Computed values

B3LYP-D4/C-PCM with 12 explicit outer waters run on triply charged cation [Bi(NH₃)₃(H₂O)₅]³⁺ in water, dodecahedral, singlet finished: d_av(Bi–N_ammine) = 2.429 Å, average Bi–O distance to the coordinated water molecules = 2.726 Å, total number of HBs donated to the outer solvating waters = 15, total number of HBs accepted from the outer solvating waters = 5